DFT results

Calculations on the (100) facet of SrPd₂As₂ (I4/mmm, No. 139) (slab thickness = 4.4 Å) with PBEsol (remark: doubtful) yield an electron work function of 3.82 eV.
With PBEsol, we obtain for the (010) facet of CoNiGe₂ (Pmn2₁, No. 31) (slab thickness = 10.5 Å) an electron work function of 4.74 eV.
With LDA, we obtain for the (100) facet of Cu2Sb-type MnAlGe (P4/nmm, No. 129) (slab thickness = 5.8 Å) an electron work function of 4.55 eV.
With optB86b-vdW, we obtain for a sheet of CuSnO₂ (P4mm, No. 99) (thickness of 2 layers) an electron work function of 5.40 eV.
With r2SCAN, we obtain for the (100) surface of TaAs2 (C2/m) (12.2 Å film) an electron work function of 4.93 eV.
Calculations on the (11-20) facet of Mo₂N (R-3m, No. 166) (slab thickness = 5.8 Å) with LDA yield an electron work function of 4.41 eV. Measurements on Mo2N (phase not stated) find a work function of 5.33 eV.
With PBEsol, we obtain for the (10-10) facet of CoCu (P6₃/mmc, No. 194) (slab thickness = 8.6 Å) an electron work function of 4.28 eV.
Calculations on the (100) surface of TaWN2 (Imm2) (8.8 Å film) with PBE yield an electron work function of 4.44 eV.
Calculations on a (100) film of SnSb (about 15 Å thick) with PBEsol yield an electron work function of 4.30 eV.
With LDA, we obtain for the (001) facet of TiCu₂ (Cmcm, No. 63) (slab thickness = 4.4 Å) (remark: doubtful: this method may have relaxed the cell to another structure than the given one) an electron work function of 4.75 eV.
With PBE, we obtain for the (100) surface of VNbO4 (P-421m) (9.4 Å film) an electron work function of 5.33 eV.
With optB86b-vdW, we obtain for the (100) facet of SiC (Ama2, No. 40) (slab thickness = 5.7 Å) an electron work function of 4.73 eV. When SiC (phase not stated) is measured, the work function is 3.5 eV (apparent (Richardson) work function, thermionic emission).